[r²SCAN] H4PbNCl3 [R3] (remark: without LO-TO splitting): top optical phonon = 3420 cm⁻¹
[rVV10] NaSnBr3 [Cmc21] (remark: without LO-TO splitting): top optical phonon = 181 cm⁻¹
[MACE-MPA-0 (machine-learned potential)] LiCdInSe3 [Cm, monoclinic] (remark: without LO-TO splitting): top optical phonon = 359 cm⁻¹
[PBEsol] Hf4RuAlC2 [P-6m2, hexagonal] (remark: without LO-TO splitting): top optical phonon = 572 cm⁻¹
[HSEsol] LaCo [R-3m] (remark: without LO-TO splitting): top optical phonon = 265 cm⁻¹
[HSE06] Cs2CaH2F2 [I4/mmm] (remark: without LO-TO splitting): top optical phonon = 901 cm⁻¹
[PBEsol] Zr2InN [R-3m, rhombohedral] (remark: without LO-TO splitting): top optical phonon = 527 cm⁻¹
[r²SCAN] IrGe [P213] (remark: without LO-TO splitting): top optical phonon = 221 cm⁻¹